Computed values

formula; space group; case; method; result; expt.
Li₃Al₂; R3̄m, rhombohedral; -; DFT-LDA; cell volume per atom 15.2 A^3/atom; -
Cs5P5Se12; P-4; on the r2SCAN+rVV10 structure; HSE06 with spin-orbit coupling; calculated E_gap 2.20 eV; optical gap 2.17 eV (approximate absorption edge)